First-principles data

Within RPBE, diffusion of Mg along the fcc Al Σ5 (310)[001] symmetric tilt GB (remark: the same calculation in r2SCAN missed its lab check) is found to have an Em(Mg_Al–V_Al) along [001] of 0.70 eV, an Em(Mg_Al–V_Al) along [1-30] of 0.85 eV, a migration energy of the Mg interstitial or interstitialcy along [001] of 0.86 eV and a migration energy of the Mg interstitial or interstitialcy along [1-30] of 0.96 eV.